Simulation summary

With optB88-vdW//rev-vdW-DF2, we obtain for the reaction Ru(C₂H₅)* + O* → Ru(C₂H₄)* + OH* on the Ru(101̄5) surface (remark: the same calculation in rev-vdW-DF2 missed its lab check) an activation barrier from the separately adsorbed reactants of 1.23 eV.
With rev-vdW-DF2, we obtain for the reaction CH₃CH₂C(O)CHCHCHCHCH* + O* → CH₃CH₂C(O)CHCHCCHCH* + OH* on the Mo(110) surface (remark: this method missed its lab check) an activation barrier from the separately adsorbed reactants of 1.37 eV.
Calculations on the conversion of surface-bound RhCl(PF₃)₂ and AlH₂ into surface-bound Rh(PF₃)₂ and AlH₂Cl on Rh(111) with optB88-vdW//rev-vdW-DF2 (remark: the same calculation in rev-vdW-DF2 missed its lab check; a bond is so stretched that an adsorbate may be little more than its pieces) yield an activation barrier from the separately adsorbed reactants of 0.20 eV.
Calculations on the reaction CH₂CCH₂* + O* → CH₂CCH* + OH* on the Ir(111) surface with optB88-vdW//rev-vdW-DF2 (remark: the same calculation in rev-vdW-DF2 missed its lab check) yield an activation barrier from the separately adsorbed reactants of 1.43 eV.